Simulation summary

Q: What does r2SCAN meta-GGA give for Al1 Mn1 Sc1 [Imma]?
A: The density of states within about 0.4 eV of the Fermi level is 0.975 states/eV per atom.

Q: What does DFT (PBEsol) give for the (100) facet of As3 Ta1 W1 [C2/m] (22.1 Å film)?
A: The density of states within about 0.2 eV of the Fermi level is 0.504 states/eV per atom.

Q: What does TASK give for the (001) facet of La1 Zr8 [I4/mmm] (6.8 Å film)?
A: The calculated band gap is 0.00 eV.

Task: estimate the HSEsol result for the (110) surface of BeCN2 [I-42d] (5.4 Å film).
Answer: ionization potential 7.45 eV

Task: estimate the DFT (PBEsol) result for a thin (001)-oriented layer of Ca3 In2 Mg2 (about 10 Å thick (on the ordered crystal's own axes), with Ba for the outermost Ca).
Answer: density of states within about 0.2 eV of the Fermi level 0.709 states/eV per atom

Q: What does HISS+SOC give for the (101) facet of Si2 Ti2 W1 [P4/mbm] (10.6 Å film)?
A: The density of states within about 0.2 eV of the Fermi level is 0.318 states/eV per atom.

Task: estimate the PBEsol+DMFT result for As2 Mn1 Y6 [P-62m].
Answer: largest lasting moment of a d shell in the paramagnet 1.606 μB, largest instantaneous moment of a d shell 2.724 μB and mass enhancement of the quasiparticles 1.331

Q: What does DFT (PBEsol) give for Au2 Mg1 Sn1 [P4/mmm]?
A: The density of states within about 0.4 eV of the Fermi level is 0.326 states/eV per atom.

Task: estimate the r2SCAN meta-GGA result for a neutral missing In atom (v_In) in In3 Ir2 Sc3 [P-62m] (24-atom cell).
Answer: mean outward shift of the defect site's first shell of neighbours 0.009 Å and largest shift of a host atom 0.096 Å

Task: estimate the r2SCAN meta-GGA result for neutral antisite Ge on the Mn sublattice (Ge_Mn) in Ga2 Ge1 Mn2 [P-3m1] (30-atom cell, from the pure elements).
Answer: formation energy 1.14 eV

Q: What does BLYP give for Zr-site Mn (Mn_Zr) in WC-type ZrTe (1 in 18) (remark: doubtful: it includes the strain energy of another functional's geometry)?
A: The substitution energy is 1.91 eV.

Q: What does WC give for the (10-11) facet of Bi1 O3 Y1 [R-3] (9.8 Å film)?
A: The ionization potential is 5.35 eV.

Q: What does DFT (PBEsol) give for a neutral C interstitial in Hf2Ta2C3N [Pmmm] (32-atom cell)?
A: The density of states within about 0.4 eV of the Fermi level is 0.239 states/eV per atom.

Task: estimate the DFT (PBEsol) result for the (100) facet of ordered In₀.₅Ga₀.₅S₀.₅Se₀.₅ [Pmn2₁] (3.9 Å film).
Answer: mean distance to the nearest neighbour 2.467 Å, distance between the film's outermost nuclei 3.124 Å and shortest distance between two atoms 2.447 Å

Task: estimate the HSE06 hybrid DFT result for MgLa2Rh3Ge4 [P-4m2].
Answer: density of states within about 0.4 eV of the Fermi level 0.475 states/eV per atom

Q: What does DFT-LDA give for the (100) facet of Sn1 V5 [Cmmm] (8.7 Å film)?
A: The density of states within about 0.2 eV of the Fermi level is 1.160 states/eV per atom.